We ran DFT (r2SCAN) on AgO3Pa (space group R-3c, #167) and found that its optical dielectric constant is 5.20, its frequency of the softest optical mode at the Brillouin-zone center is 43 cm^-1, its maximum phonon frequency ω_max at Γ (with NAC) is 769 cm^-1 and its average frequency of the IR-active modes is 118 cm^-1. When AsCaNa (space group P4/nmm, #129) is calculated with DFT (r2SCAN), the optical dielectric constant is 7.53, the frequency of the softest optical mode at the Brillouin-zone center is 94 cm^-1, the maximum phonon frequency ω_max at Γ (with NAC) is 242 cm^-1 and the average frequency of the IR-active modes is 141 cm^-1. When K2PdSe2 (space group Immm, #71) is calculated with DFT (r2SCAN), the optical dielectric constant is 5.92. We ran DFT (r2SCAN) on ClScTe (space group Cccm, #66) and found that its optical dielectric constant is 6.37. We ran DFT (r2SCAN) on BaF3I3Ra2 (space group Pmmn, #59) and found that its optical dielectric constant is 3.42, its lowest optical phonon frequency is 34 cm^-1 and its maximum phonon frequency ω_max is 289 cm^-1. When rock-salt AgBr (space group Fm-3m) is calculated with DFT (r2SCAN), the optical dielectric constant is 5.22, the lowest optical phonon frequency is 82 cm^-1, the maximum phonon frequency ω_max at Γ (with NAC) is 127 cm^-1 and the ν(Ag) for oscillation in unison with its own images is 65 cm^-1. In experiments on it, the electronic permittivity is 4.65 (optical dielectric constant). We ran DFT-PBEsol on ordered Hf0.5Zr0.5O2 (space group P-4m2, #115) and found that its optical dielectric constant is 5.38, its frequency of the softest optical mode at the Brillouin-zone center is 91 cm^-1, its maximum phonon frequency ω_max at Γ (with NAC) is 713 cm^-1 and its average frequency of the IR-active modes is 102 cm^-1. When BiInNa2S4 (space group P2/c, #13) is calculated with DFT (r2SCAN), the optical dielectric constant is 8.44, the lowest optical phonon frequency is -48 cm^-1, the maximum phonon frequency ω_max at Γ (with NAC) is 309 cm^-1, the greatest of the three principal refractive indices is 3.03 and the average Born effective charge of In is 4.86 e.